Within DD-PBE0, F_O in amorphous In-Zn oxide (In:Zn = 1:5) (fourfold oxygen site, bonds before substitution 1.90, 1.91 and 1.92 Å to Zn and 2.30 Å to In, εF at the CBM, ½F2 and ½O2 as references) (remark: a learned potential made the glass; not checked against measurements; one site in one model; may include the glass's own relaxation) is found to have a formation energy (charge +1) of -0.35 eV.

an As dangling bond with mixed Al/Ga/In back bonds (one of each) near the As-terminated In0.5Ga0.5As(001)/Al2O3 interface (1.1 Å into the In0.5Ga0.5As from interface 1, the upper As-terminated (001) face of In0.5Ga0.5As against Al2O3, total charge 0, reaction: As• + H2 → As-H + H) was studied in r2SCAN + harmonic transition-state theory (remark: one path at one site in one model; the released atom ends up bonded, not free; only H's modes are counted, with one too many at the saddle; no tunnelling; not checked against measurements), where its kinetic isotope effect on the forward rate, hydrogen over deuterium (at 125 °C) equals 3.6, its kinetic isotope effect on the forward rate, hydrogen over deuterium (at 400 °C) equals 2.1, its kinetic isotope effect on the reverse rate, hydrogen over deuterium (at 125 °C) equals 2.7 and its kinetic isotope effect on the reverse rate, hydrogen over deuterium (at 400 °C) equals 1.6.

An O atom (neighbours Ga at 1.86 Å (which has 3 O), Ga at 1.89 Å (5 O), Zn at 1.93 Å (4 O); 2.48 Å from the defect) at an O vacancy (charge 0; the missing O was bonded to 2 Ga and 1 Zn; nearest metals Ga at 1.5 Å, Ga at 1.6 Å, Zn at 2.1 Å, Zn at 3.4 Å and Ga at 3.5 Å) in amorphous phase of In-Ga-Zn-O with 1:2:1 cation stoichiometry (1 eV smearing, energy calibration from the experimental ZnO peak position) was studied in r2SCAN with a full core hole (remark: not checked against measurements; a learned potential made the glass), where its peak cross-section of the O K-edge absorption (1st of 3 peaks) equals 0.96 Mb, its peak cross-section of the O K-edge absorption (2nd of 3 peaks) equals 0.84 Mb and its peak cross-section of the O K-edge absorption (3rd of 3 peaks) equals 0.56 Mb.

Within transition-state theory on r2SCAN+rVV10 (no better than guessing on published processes), the initial uptake of MoOCl4 with no inhibitor on bare Mo(110) vs. methylated a-SiO2 as a SiOCH model (2.8 nm⁻² Si-CH3, 1.4 nm⁻² OH) (at 10 Pa precursor) (remark: this method missed its lab check on sticking probabilities; first steps on ideal surfaces, not a film's selectivity; one patch of a glass that a learned potential made; the slab may have a lower form; this approach missed its lab check on selectivity; uptake on Mo(110) may be too high) is found to have a log10 of the uptake rate on Mo(110) over that on SiOCH (250 °C) of 3.5, a log10 of the uptake rate on Mo(110) over that on SiOCH (400 °C) of 3.8 and a log10 of the uptake rate on Mo(110) over that on SiOCH (550 °C) of 3.9.

Within LAK on r2SCAN geometries, an O atom (bonded to 4 Zn; 3.95 Å from the defect) at an O vacancy (charge +2; the missing O was bonded to 2 In, 1 Ga and 1 Zn; nearest metals In at 2.0 Å, Zn at 2.1 Å, Ga at 2.3 Å, In at 2.8 Å and In at 2.8 Å) in amorphous phase of InGaZnO4 (3 K/ps quench) (remark: such values missed their lab check; a learned potential made the glass; includes a lasting rearrangement of the glass) is found to have a quadrupole coupling C_Q of ¹⁷O of 1.43 MHz.

Within optB88-vdW on rev-vdW-DF2 geometries, an ordered monolayer of the phosphonic acid C4H11O3P (R-PO(OH)2 → RPO3H* + ½ H2, R = butyl) on bare Ag(111) (3.47 molecules per nm², 1 per cell) (remark: not checked against measurements; noisy by about 0.05 eV) is found to have a work function of the uncoated surface of 4.82 eV.

Within r2SCAN+rVV10, tricarbonyl(2,3-dimethylbutadiene)ruthenium adsorbed on Si(100)-(2×1), with one H on each dimer atom (non-dissociative adsorption, θ = 0.85 nm⁻²) is found to have a deformation energy of the surface of 0.01 eV, a deformation energy of the adsorbate of 0.01 eV, an interaction energy of the deformed adsorbate and surface of -0.55 eV and a nonlocal dispersion term of the adsorption energy of -0.45 eV.

Within RPBE//rev-vdW-DF2, the reaction Al(CH3CH(CH2)CH3)Br2* → Al(CH3CH(CH2)CH3)Br* + Br* on Al-terminated Al3Ta(110) (remark: this method puts whole depositions too far uphill) is found to have a reaction energy (each species adsorbed separately) of 0.16 eV.

Within optB88-vdW//rev-vdW-DF2, Mo(CH2CHCH2)Cp(CO)2 adsorbed on Mo(110) precovered with 4.6 H per nm² (1.75 nm² surface supercell) (remark: the same calculation in rev-vdW-DF2 missed its lab check on clean surfaces; a bond is so stretched that an adsorbate may be little more than its pieces; an adsorbed state may be short-lived; it may split as it lands) is found to have a change in adsorption energy from the clean surface (positive if weaker) of 0.09 eV.

Ge_Si in α-quartz O2Si (P3_221) (μ_tot(q = 0) = 0 μB, μ_tot(q = -1) = 1 μB) was studied in DD-r2SCAN (remark: the same atoms are lower as another defect; one vibration describes it poorly; such values missed their lab check), where its Huang Rhys factor (charge 0, from the geometry of charge -1) equals 99, its effective phonon energy (charge 0, along the 0/-1 configuration coordinate) equals 28 meV, its effective phonon energy (charge -1, along the 0/-1 configuration coordinate) equals 33 meV and its emission width at 0 K (hole capture at charge -1) equals 0.75 eV.

the reaction CO* → C* + O* on Si-terminated IrSi(011) (axes b < a < c) was studied in harmonic transition-state theory on r2SCAN+rVV10//rev-vdW-DF2 (remark: the same calculation in rev-vdW-DF2 missed its lab check on barriers), where its log10 of the forward rate constant in s⁻¹ (200 °C) equals -15.1, its log10 of the forward rate constant in s⁻¹ (300 °C) equals -10.2, its log10 of the forward rate constant in s⁻¹ (400 °C) equals -6.8, its log10 of the backward rate constant in s⁻¹ (300 °C, per site at unit coverages) equals 4.4 and its log10 of the reaction probability per collision from the gas (300 °C) equals -12.7.

Within HSE06 ΔSCF, an O atom (bonded to 2 Si at 1.63 Å with an angle of 135°; 2.9 Å into the amorphous SiO2 from the Si/SiO2 interface at the channel's upper face) in a stack of HfO2/SiO2 on Si(001) (remark: atoms' shifts narrowly missed their lab check; one small model of the interface) is found to have a core-level O 1s binding-energy shift (relative to the mean line inside the amorphous SiO2 on the channel's upper face) of 0.02 eV.

The reaction O-H* + HfCp2Me2 → O-Hf(C5H5)Me2* + CpH (HfCp2Me2 = bis(cyclopentadienyl)dimethylhafnium) at a full inhibitor layer of bis(dimethylamino)dimethylsilane (bound by SiMe2(NMe2)2 + H* → SiC4H12N* + C2H7N; 1.7 per nm²), less one molecule per cell, on amorphous HfO2 with 6.7 OH per 100 Å² of surface (1.19 nm² surface unit cell) was studied in r2SCAN+rVV10 (remark: not checked against measurements; one patch of a glass that a learned potential made), where its reaction energy (from the separated reactants to the separated products) equals -0.36 eV.

Within B2GP-PLYP-D3(BJ)//ωB97X-D3(BJ), the gas-phase dissociative ionization e⁻ + As(tBu)Cl2 → As(tBu)Cl⁺ + Cl + 2 e⁻ (remark: not checked against measurements) is found to have a thermochemical threshold energy at 0 K of 11.15 eV.

Within ωB97M-V/SMD//B3LYP-D4 with no outer waters, [Ti(C6H5O7)(OH)3]²⁻ in aqueous solution (distorted octahedral, singlet, ligand bound by 1 alcohol O and 2 carboxyl O, protonated at carboxyl O; ligand, in any protonation state: citrate) is found to have a HOMO energy of -9.484 eV, a LUMO energy (may be a diffuse state) of 0.827 eV, a continuum solvation energy of -745.1 kJ/mol and a dipole moment (about the center of mass) of 6.92 D.

gaseous PH2Br⁻ (doublet, anion of: bromophosphine) was studied in ωB97X-D3(BJ), where its harmonic wavenumber (mode 1 of 6 in ascending order) equals 140 cm-1, its harmonic wavenumber (mode 2 of 6 in ascending order) equals 340 cm-1, its harmonic wavenumber (mode 3 of 6 in ascending order) equals 398 cm-1, its harmonic wavenumber (mode 4 of 6 in ascending order) equals 1121 cm-1, its harmonic wavenumber (mode 5 of 6 in ascending order) equals 2430 cm-1 and its harmonic wavenumber (mode 6 of 6 in ascending order) equals 2437 cm-1.

Within rev-vdW-DF2, an ordered monolayer of the phosphonic acid C8H19O3P (R-PO(OH)2 → RPO3H* + H*, R = octyl, H* on a surface anion) on bare rutile TiO2(110) (remark: not checked against measurements; sensitive to the slab's thickness; a small difference, which magnifies errors; at one density or more, not every molecule is bonded to the surface; at one density or more, protons moved, so the layer isn't quite the equation's product) is found to have a reaction energy per added molecule (on going from 3.49 to 5.23 per nm², negative if favourable) of -1.5 eV.

Within r2SCAN on r2SCAN+rVV10 geometries, a C atom (in C2H5; bonded to 2 H and C, and to 3 W of the surface) of reacted ZnEt2 (split into C2H5Zn (on W) and C2H5 (on W)) on bare W(110) (coverage 0.88 per nm²) (remark: other products may be lower) is found to have a Bader charge of C (ground state) of -0.53 e, a Bader charge of C (with the core hole, counting its charge) of -1.24 e and an adsorbate's gain of Bader electrons with the core hole (which overstates the charge transfer) of 0.67.

Within r2SCAN with HSE06 band edges, Y_Si in beta-N4Si3 (P6_3/m) (remark: less sure for a partly filled d or f shell; the host's gap may be too narrow; this method missed its lab check) is found to have a transition level above valence band (0/-1) of 1.11 eV and a transition level below conduction band (0/-1) of 4.65 eV.

Within HSE06, interstitial F in 3C-SiC (F-43m) (charge -1) is found to have an on-site force constant of F (in any direction) of 14.8 eV/Å².

Within HSE06 on r2SCAN geometries, the γ-line for a rigid shift of 1/3[-12-10] on the (10-10) plane of hexagonal InN (P6_3mc) (slip plane between atomic planes 2.05 Å apart, n = 2×10²⁰ cm⁻³) (remark: not checked against measurements; the cell has little or no gap) is found to have a unstable stacking fault energy (relaxed only along the normal) of 1632 mJ/m².

The N_O–N_O complex in wurtzite OZn (P6_3mc) (charge state -1, total spin 1/2, point group approx. Cs) was studied in PBEsol on HSE06 geometries, where its net spin on all the N atoms equals 0.64 electrons, its net spin on all the O atoms equals 0.15 electrons and its net spin on all the Zn atoms equals 0.21 electrons.

A self-supporting film (orientation (010), thickness 1.84 nm) of orthorhombic NiSi (Pnma) (11-atomic-layer film with current flowing along [001] at 300 K) was studied in RPBE on rescaled r2SCAN geometries (remark: not checked against measurements), where its ballistic conductance per width (Fermi level shifted by -0.2 eV) equals 9.51 G₀/nm, its ballistic conductance per width (Fermi level shifted by -0.1 eV) equals 9.53 G₀/nm, its ballistic conductance per width (Fermi level shifted by +0.1 eV) equals 9.31 G₀/nm and its ballistic conductance per width (Fermi level shifted by +0.2 eV) equals 9.40 G₀/nm.

Within HSE06, Cl_O in amorphous In-Zn oxide (In:Zn = 5:1) (averaged across sites, EF at the CBM, relative to half the Cl2 and half the O2 energies) (remark: a learned potential made the glass; not checked against measurements; the sites that gave a value needn't be typical; some sites trap no further electrons; some of its traps are shallow in r2SCAN, and may ionise in a larger cell) is found to have a formation energy (charge -1) of 3.83 eV.

the gas-phase reaction Rh(acac)(C2H4)2 → Rh(C2H4)2 + acac (acac: acetylacetonato) was studied in r2SCAN-D4//PBE0-D3(BJ) (remark: not checked against measurements), where its bond dissociation enthalpy at 298 K equals 374.9 kJ/mol.

The reaction OH(surface) + HCl(g) → Cl(surface) + H2O(g) on Si0.5Ge0.5(100), with OH on each dimer's Si and H on its Ge, on alternate sides of the row, after replacing 3.3 OH per nm² by Cl (surface unit cell of 1.23 nm²) was studied in RPBE//r2SCAN+rVV10 (remark: r2SCAN+rVV10 missed its lab check on metals; one random arrangement of the alloy), where its mean reaction energy (from zero up to this coverage) equals -0.24 eV and its mean reaction energy (from 2.4 per nm² up to this coverage) equals -0.22 eV.

the elementary step CH2CNCH* + * → CHCNCH* + H* on Ir(111) was studied in harmonic transition-state theory on optB88-vdW//rev-vdW-DF2 (remark: the same calculation in rev-vdW-DF2 missed its lab check on barriers), where its log10 of the forward rate constant in s⁻¹ (200 °C) equals 8.6, its log10 of the forward rate constant in s⁻¹ (300 °C) equals 9.4, its log10 of the forward rate constant in s⁻¹ (400 °C) equals 9.9 and its log10 of the backward rate constant in s⁻¹ (300 °C, per site at unit coverages) equals 7.0.

Within HSE06 on r2SCAN geometries, an O atom (neighbours Ga at 1.81 Å (which has 4 O), Ga at 1.84 Å (4 O), In at 2.20 Å (6 O); 2.38 Å from the defect) at interstitial H (charge -1; as H on metal; nearest metals In at 1.7 Å, Ga at 2.5 Å, Ga at 2.6 Å, Ga at 3.3 Å and Ga at 3.3 Å) in amorphous phase of In-Ga-Zn-O with 2:2:1 cation stoichiometry (remark: such values missed their lab check; a learned potential made the glass; the structure isn't a minimum in HSE06; usually not the lowest form at this charge) is found to have a quadrupole coupling C_Q of ¹⁷O of 6.08 MHz and a field-gradient asymmetry η of 0.47.

Within rev-vdW-DF2, As substituting for one Si atom in the outermost atomic layer of Si-terminated Mo3Si(110) (remark: this method missed its lab check on pure metals) is found to have a substitution energy (As taken from gaseous AsH3 minus 3/2 H2, Si returned to solid Si) of -1.49 eV and a segregation energy (from the like site 3.2 Å deep, negative if this site is favored) of -1.74 eV.

Within harmonic transition-state theory on rev-vdW-DF2, the reaction Si3H8* + I* → SiH3SiH2SiH2* + HI* on Si-terminated ZrSi2(021) (axes c < a < b) (remark: this method missed its lab check on barriers; a pose with a barely broken bond is lower; the barrier may be too low, as DFT didn't follow the whole path) is found to have a log10 of the forward rate constant in s⁻¹ (200 °C, per site at unit coverages) of -2.1, a log10 of the forward rate constant in s⁻¹ (300 °C, per site at unit coverages) of 0.5 and a log10 of the forward rate constant in s⁻¹ (400 °C, per site at unit coverages) of 2.3.

Within r²SCAN, the Sb_Ge–H_i complex in diamond-cubic Ge (at the measured lattice, charge 0, C3v symmetry, local vibrational mode: the highest of 2, mainly a stretch of Ge-H) (remark: the cell may be too small) is found to have an isotope shift of the harmonic wavenumber (D in place of the defect's H) of -500.5 cm-1 and a harmonic H/D wavenumber ratio (D in place of the defect's H) of 1.407.

Within r²SCAN, the In_Ga–H_i complex in wurtzite GaN (P6_3mc) (charge -1, Cs symmetry, local vibrational mode: the highest of 3, mainly a stretch of In-H) is found to have a share of the mode's kinetic energy (on the defect's H) of 0.97 and an angle of the motion from the c axis (for the defect's H) of 82 degrees.